Computed values

[PET-MAD-S 1.6 (machine-learned potential)] tetragonal AuNbTi2 (space group P4/mmm, tetragonal): single-crystal elastic constant C44 = 67.91 GPa, Voigt-Reuss-Hill Poisson ratio ν_VRH = 0.342, isotropic aggregate V_P = 4.622 km/s, shear sound speed (polycrystalline) = 2.267 km/s, Debye characteristic temperature from elastic data = 295.2 K